Computed values

Compound	Symmetry	Method	Average nearest-neighbor distance at the 3-coordinate I site [Å]
La₄AsPI₄	No. 12	r2SCAN+D3(BJ)	3.285
CoFI	No. 11	r2SCAN+rVV10	2.728